Simulation summary

Task: estimate the HSE06 hybrid DFT result for C₉H₁₀Cl₂CuN₂ (P1̄).
Answer: theoretical band gap Eg 3.1 eV